First-principles data

Crystal  Space group  Case  Functional  Remark  Result
Si  Fd-3m  interstitial Mo at the perfect 60° dislocation, Burgers vector 1/2⟨110⟩, line along ⟨110⟩, glide plane (111), core structure: glide set, with a 5/7 ring and its core atoms paired along the line, one defect per 15.4 Å of line  DFT-r2SCAN  -  distance from Mo to its nearest atom (in the bulk, charge 0) 2.44 Å; Löwdin charge of Mo (in the bulk, charge 0) 0.10 e; relaxation volume (in the bulk, charge 0) 3.0 Å³
surface step MoO2Cl2* + SiI3* → MoO2Cl* + SiClI3* at MoSi2(110) in its tetragonal phase with mixed Mo/Si termination  -  -  harmonic transition-state theory on RPBE//rev-vdW-DF2  -  log10 of the forward rate constant in s⁻¹ (200 °C, per site at unit coverages) 1.2; log10 of the forward rate constant in s⁻¹ (300 °C, per site at unit coverages) 3.3; log10 of the forward rate constant in s⁻¹ (400 °C, per site at unit coverages) 4.7; log10 of the backward rate constant in s⁻¹ (300 °C, per site at unit coverages) 6.9
Ge on Ru's site in amorphous Ru37Ta37N26  -  mean over sites  PBEsol on r2SCAN geometries  not checked against measurements; a learned potential made the glass; some hops end in hardly any well; some hops differ from the host atom's; only 1 site gave a value; sites were chosen for an easy hop of the host's atom  activation energy of the vacancy hop relative to Ru's own (barrier difference less binding) -0.65 eV
S-substituted GaP (F-43m, 3.12% S occupancy on the P site, 7.7×10²⁰ cm⁻³)  -  periodic neutral impurities, r2SCAN lattice of the undoped host, spin-orbit coupling neglected  HSE06 on r2SCAN geometries  not checked against measurements  Fermi level above the conduction band edge (undoped host with as many electrons in rigid bands) 0.228 eV; density of states at the Fermi level (undoped host with as many electrons in rigid bands) 5.3e+21 per eV per cm³
silanol-terminated SiO2 (α-cristobalite, (101) face) with 4.9 single ≡Si–OH sites per nm²  -  C atom (in C5H7CuO2; bonded to 3 H and C; one of 2 alike) of the adsorbed product of the step O-H* + Cu(acac)2 → O-Cu(acac)* + Hacac, surface concentration Γ = 0.61 nm⁻²  r2SCAN ΔSCF on r2SCAN+rVV10 geometries  not checked against measurements; the product may have lower forms  core-level C 1s binding-energy shift (relative to C bonded to 4 H in gaseous CH4) 0.06 eV; initial-state part of the C 1s shift (relative to C bonded to 4 H in gaseous CH4) 1.53 eV; final-state (screening) part of the C 1s shift (relative to C bonded to 4 H in gaseous CH4) -1.47 eV
an adlayer of Cp on Si/Ti-terminated C54-TiSi2(131) (axes a < b < c)  -  1.84 nm² cell  RPBE//rev-vdW-DF2  not checked against measurements; a forced packing, past saturation  mean formation energy per adsorbate (5.4 per nm², against CH4(g) and H2(g)) 7.60 eV
Langmuir–Hinshelwood step RhCl3* + Si* → RhCl2* + SiCl* on the (111) surface of Rh precovered with 9.9 Si per nm²  -  surface cell area 1.01 nm²  r2SCAN+rVV10//rev-vdW-DF2  the same calculation in rev-vdW-DF2 missed its lab check on clean surfaces' barriers; a bond is so stretched that an adsorbate may be little more than its pieces; it may split as it lands; the slab's lower magnetic state isn't used  activation barrier from the separately adsorbed reactants 0.57 eV
α-aluminium oxide  -  complex of a carbon substitutional on oxygen and a gallium substitutional on aluminum (C_O–Ga_Al), charge 0, spin 1, about C1 symmetry, nucleus: O with 4 Al at 1.86 to 2.06 Å, 2.6 Å from the atom with the most spin  r2SCAN on HSE06 geometries  -  quadrupole coupling eQVzz/h of ¹⁷O 2.41 MHz; net spin on the atom (in its Voronoi cell) 0.064 electrons
Ti diffusion in the Σ9 symmetric tilt grain boundary of fcc Al with (221) boundary plane and [1-10] tilt axis  -  -  DFT-PBEsol  the same calculation in r2SCAN missed its lab check  segregation energy from its most stable site in bulk Al (negative if bound) 0.09 eV
monoclinic hafnium dioxide  -  complex of an aluminum substitutional on hafnium and a silicon substitutional on hafnium (Al_Hf–Si_Hf), charge 0, spin 1/2, about C1 symmetry, nucleus: O with 1 O at 2.13 Å and 3 Hf at 2.14 to 2.20 Å, with the most spin  PBEsol on HSE06 geometries  a lower, rearranged state exists  isotropic ¹⁷O hyperfine coupling a -54.4 MHz; axial ¹⁷O hyperfine coupling b (A∥ = a + 2b) -77.5 MHz; quadrupole coupling eQVzz/h of ¹⁷O -6.33 MHz; net spin on the atom (in its Voronoi cell) 0.489 electrons
amorphous In-Ga oxide (In:Ga = 2:1)  -  O atom (bonded to 2 In and 2 Ga at 1.85 to 2.29 Å), defect-free, quenched sample 8  r2SCAN with semicore states  such values missed their lab check; a learned potential made the glass  quadrupole coupling C_Q of ¹⁷O -2.39 MHz
NH3-promoted Si–N hydrolysis of the silicon nitride model cluster Si(NH2)(OH)2-N(SiH3)2 in water  -  1 M etchant, 3 more waters treated explicitly, associative channel  ωB97M-V/C-PCM//B3LYP-D4  this method missed its lab check; the change with temperature is unreliable; ωB97M-V's Si-N barriers are far below those from measured etch rates  log10 of the Eyring rate per bond in s⁻¹ (80 °C, 1 mol/L of etchant) -0.1
amorphous In-Ga-Zn-O (In:Ga:Zn = 3:1:1)  -  O atom (bonded to 3 In and 1 Zn; 3.89 Å from the defect) at interstitial H (charge -1; as a hydroxyl; nearest metals In at 2.4 Å, In at 2.7 Å, In at 2.7 Å, In at 3.0 Å and Ga at 3.2 Å)  DFT-r2SCAN  not checked against measurements; a learned potential made the glass; the structure isn't a minimum in HSE06; it may ionize in a larger cell; metals trap two of the electrons, and in HSE06 such forms are almost never as stable as charge +1; without the cell's charged background, about 0.2 eV higher per unit of positive charge; with the core hole its sign may differ  initial-state O 1s binding-energy shift (relative to its element's mean in the defect-free film) 0.11 eV; initial-state O 1s binding-energy shift (relative to the same atom without the defect) 0.20 eV
interstitial hydrogen in amorphous indium niobium oxide (In:Nb = 5:1)  -  one H–In bond (1.90 Å) and one H–Nb bond (2.12 Å), first O neighbour of H at 2.46 Å, defect in the -1 charge state  DFT-r2SCAN  a learned potential made the glass; this method's wavenumbers just missed their lab check  highest harmonic wavenumber of H 1372 cm-1; Bader charge of H -0.52 e
ordered Hf0.5Zr0.5O2  Pc  complex of a tungsten substitutional on hafnium and an interstitial hydrogen atom (W_Hf–H_i), polar orthorhombic phase, Hf and Zr in alternate (001) planes, charge +1, spin 1, about C1 symmetry, nucleus: Hf with 7 O at 2.04 to 2.24 Å, 3.42 Å from the atom with the most spin  r2SCAN on HSE06 geometries  hardly checked against measurements for such a metal; the isotropic part lacks core polarization  isotropic ¹⁷⁷Hf hyperfine coupling a 9.31 MHz; axial ¹⁷⁷Hf hyperfine coupling b (A∥ = a + 2b) 0.39 MHz
rutile titania  -  platinum substitutional on titanium (Pt_Ti), spin state with total moment 2 μB for defect charge +2 and 1 μB for defect charge +1  HISS  the spin is unsure; depends on the cell's size; such values missed their lab check  vertical emission energy if radiative (electron capture at charge +2) 2.07 eV
interstitial F at the coincidence interface of tetragonal MoSi2(110) with TiN(001)  -  1 solute per 1.06 nm², 6:12 surface unit cell match, twist angle 1.7°, TiN strain 2.7% and -3.8%  DFT-r2SCAN  not checked against measurements; an idealized interface, with no sites tried inside the TiN  free-surface segregation energy from an interstitial site in bulk MoSi2 (negative if bound) (solute on the TiN fracture surface) -6.90 eV
Ti_i in amorphous Ru50Zr50  -  seeded in the largest open-volume sites and relaxed, site-averaged  PBEsol on r2SCAN geometries  not checked against measurements; a learned potential made the glass  solution energy (against bulk Ti) -0.21 eV
bare beta-Mo2N(001)  -  etch step *NH2 + *NH → *N + NH3(g) (NH3 forming from NH2 and a neighbouring NH; once the site has reacted with 3 HBr), 1.44 nm² surface cell  RPBE//r2SCAN+rVV10  not checked against measurements; its electronic state is in doubt; other bonds change too; r2SCAN+rVV10's magnetism here may be an artefact; the surface is metastable, as it has a lower form  desorption energy of the gaseous product 0.48 eV
chlorine ad-atom on a free-standing SnO sheet one layer thick  -  -  r2SCAN+rVV10 with spin–orbit coupling  such values missed their lab check  transition level above valence band (+1/-1) 1.24 eV; transition level below conduction band (+1/-1) 2.16 eV; transition level relative to the vacuum level (+1/-1) -4.62 eV
reaction Cu(cod)* → Cu(cyclo[CH2CH2CHCHCH2CHCHCH])* + H* on Al/Cu-terminated η2-CuAl(001) (axes b < c < a)  -  cod: 1,5-cyclooctadiene  rev-vdW-DF2  this method puts whole depositions too far uphill  reaction energy (each species adsorbed separately) 0.46 eV
near-interfacial oxygen vacancy in the SiO2/Si(111) system  -  a-SiO2 side, 5.3 Å from interface 1, site with 2 Si nearest neighbors  TASK  one site in one model; shallow levels aren't counted  stable charge across the gap of Si 0.00 e
initially bare InP(110), after adsorbing 4.1 I per nm²  -  1.47 nm² cell  RPBE//r2SCAN+rVV10  a rebuilt layer, which a real surface needn't reach; r2SCAN+rVV10 missed its lab check on level shifts  shift of the vacuum level from the unmodified surface (against the potential deep in the slab) 0.85 eV
aqueous ligand exchange [Mo(H2O)6]³⁺ + C2O4²⁻ → [Mo(C2O4)(H2O)4]⁺ + 2 H2O  -  ligand, in any protonation state: oxalate  PBE0-D3(BJ)/SMD//B3LYP-D4 with no outer waters  the same calculation in ωB97M-V/SMD missed its lab check; the method's mean absolute error on like measurements is 10.0 log units  log10 of the binding constant at 25 °C 24.7
bixbyite indium sesquioxide  Ia-3  complex of a nitrogen substitutional on oxygen and a tin substitutional on indium (N_O–Sn_In), charge +1, spin 1/2, on the In site with 6 O at a mean 2.18 Å, about C1 symmetry, nucleus: O with 4 In at 2.10 to 2.24 Å, 2.92 Å from the atom with the most spin  DFT-HSE06  -  principal ¹⁷O hyperfine value (smallest in size) 0.62 MHz; principal ¹⁷O hyperfine value (middle in size) 1.32 MHz; principal ¹⁷O hyperfine value (largest in size) -18.7 MHz; core-polarization part of the isotropic ¹⁷O hyperfine coupling 5.19 MHz
amorphous-Al2O3/β-Ga2O3(-201) stack  -  O atom (bonded to 2 Al at 1.76 Å and 1 Ga at 2.27 Å; 2.1 Å from the defect's centre; 0.9 Å into the amorphous Al2O3 from the interface) at an O vacancy (charge +2; 1.0 Å into the amorphous Al2O3 from the interface) in a stack  r2SCAN ΔSCF on HSE06 geometries  atoms' shifts narrowly missed their lab check; one small model of the interface; the glass has partly ordered; includes this model's interface dipole  core-level O 1s binding-energy shift (relative to the mean line inside the β-Ga2O3 without the defect) 0.62 eV
hydrogen interstitial (H_i) in a-In-Hf-Zn-O with In:Hf:Zn = 3:1:2  -  145-atom cell, configuration 4  r2SCAN + transition-state theory  a learned potential made the glass; the activation energy is too high, to judge by measurements on In-Ga-Zn oxides  log10 of the defect's diffusivity in cm²/s (charge +1, at 100 °C) -19.1; log10 of the defect's diffusivity in cm²/s (charge +1, at 200 °C) -15.6; log10 of the defect's diffusivity in cm²/s (charge +1, at 300 °C) -13.3; log10 of the defect's diffusivity in cm²/s (charge +1, at 400 °C) -11.7
amorphous In-Zn-O with In:Zn = 2:1  -  O atom (bonded to 3 In; to 4 In without the defect; 2.44 Å from the defect) at interstitial H (charge -1; as a hydroxyl; nearest metals In at 2.4 Å, In at 2.5 Å, In at 2.6 Å, Zn at 2.6 Å and In at 2.9 Å)  LAK on r2SCAN geometries  such values missed their lab check; a learned potential made the glass; the structure isn't a minimum in HSE06; it may ionize in a larger cell; metals trap two of the electrons, and in HSE06 such forms are almost never as stable as charge +1; includes a lasting rearrangement of the glass  quadrupole coupling C_Q of ¹⁷O 4.30 MHz
Si0.5Ge0.5(100), with OH on each dimer's Si and H on its Ge, on alternate sides of the row  -  C atom (in C2H5Zn; bonded to 2 H, C and Zn) of the adsorbed product of the step O-H* + ZnEt2 → O-ZnEt* + C2H6, coverage 0.82 per nm²  r2SCAN on r2SCAN+rVV10 geometries  one random arrangement of the alloy; the product may have lower forms  Bader charge of C (ground state) -0.28 e; Bader charge of C (with the core hole, counting its charge) -1.15 e; adsorbate's gain of Bader electrons with the core hole (which overstates the charge transfer) 0.19
gaseous Cu(acac)(py)  -  name: (acetylacetonato)(pyridine)copper  ωB97M-V//ωB97X-D3(BJ)  -  C 2p share of the extra electron's orbital in the relaxed anion 69 %; N 2p share of the extra electron's orbital in the relaxed anion 26 %; share of the extra electron's orbital in the relaxed anion that lies outside the free atoms' occupied shells 4 %; root-mean-square radius of the extra electron's orbital in the relaxed anion 2.1 Å
amorphous In-Ga-Zn-O (In:Ga:Zn = 3:2:1)  -  Zn atom (bonded to 4 O at 1.93 to 2.02 Å) (the higher in coupling of 2 such), undefected host, quenched structure no. 7  LAK on r2SCAN geometries  such values missed their lab check; a learned potential made the glass  quadrupole coupling C_Q of ⁶⁷Zn 25.6 MHz
amorphous HfO2 film on amorphous Al2O3  -  Al atom (bonded to 1 H at 1.64 Å and 3 O at 1.74 to 1.78 Å; bonded to the added H; 0.2 Å into the amorphous Al2O3 from the interface) at an O vacancy with added H (charge -1; 0.3 Å into the amorphous HfO2 from the interface) in a stack  HSE06 ΔSCF  atoms' shifts narrowly missed their lab check; one small model of the interface; includes a wider rearrangement of the stack; the frozen core made Al's shifts 12% off in test molecules  core-level Al 2p binding-energy shift (relative to the mean line inside the amorphous Al2O3 without the defect) -0.38 eV